Simulation summary

Within DFT (r2SCAN), TlFeSi2O6 [C222] is found to have a calculated gap between filled and empty bands at the mesh's k-points, which can be wider than the band gap (0 if under 0.1 eV) of 0.94 eV.
SrNbSbS6 [P312] was studied in DFT (r2SCAN) (remark: doubtful: it includes the strain energy of another functional's geometry), where its formation energy equals -0.97 eV/atom.
Within DFT (r2SCAN), CoNiAl2 [R3m] is found to have a density of states within about 0.2 eV of the Fermi level of 0.658 states/eV per atom, a mean Fermi velocity of 3.056 10⁵ m/s, a spin polarisation near the Fermi level of -42.22 % and a largest spin moment on one atom of 1.638 μB.
Experiment gives HfN (Fm-3m) a bulk modulus of 260 GPa. Within optB88-vdW, δ-hafnium nitride is found to have a bulk modulus of 274 GPa.